First-principles data

- TlMnCl3 (Pnma): r2SCAN+U and HSE06 total (electronic + ionic) dielectric constant 18.4
- HfSe3 (P21/m): r2SCAN and r2SCAN+rVV10 total (electronic + ionic) dielectric constant 12.6
- Ga3AsSe3 (Cm): r2SCAN and r2SCAN+rVV10 total (electronic + ionic) dielectric constant 11.2
- Ba5B4O10F2 (C2/c): r2SCAN meta-GGA total (electronic + ionic) dielectric constant 12.4
- Bi5CuS8 (C2): r2SCAN meta-GGA total (electronic + ionic) dielectric constant 96.5
- Rb3BS3 (P21/c): r2SCAN and r2SCAN+rVV10 total (electronic + ionic) dielectric constant 6.6
- Ba2CuO2Br (R-3m): r2SCAN and r2SCAN+rVV10 total (electronic + ionic) dielectric constant 8.0
- MnB2O4 (C2/c): r2SCAN+U and HSE06 total (electronic + ionic) dielectric constant 10.4
- YMo2SbO9 (C2/c): r2SCAN meta-GGA total (electronic + ionic) dielectric constant 11.1
- NdSF (P4/nmm): r2SCAN meta-GGA total (electronic + ionic) dielectric constant 14.9
- Be2GeSiN4 (I-4): r2SCAN meta-GGA total (electronic + ionic) dielectric constant 8.7
- Al2O3 (C2/m): r2SCAN meta-GGA total (electronic + ionic) dielectric constant 7.5; vs observed: Al2O3 (phase not stated): static permittivity 9.9 (ceramic, at 1 MHz)